Calculated properties

Task: estimate the DFT-PBEsol result for Tl2HSBr [P21/m] (+2% uniaxial strain along [100]) (remark: without LO-TO splitting).
Answer: highest Γ-point phonon frequency 2485 cm^-1

Task: estimate the SevenNet-0 (machine-learned potential) result for Sn2Ge3Si3 [R3m] (remark: without LO-TO splitting).
Answer: highest Γ-point phonon frequency 402 cm^-1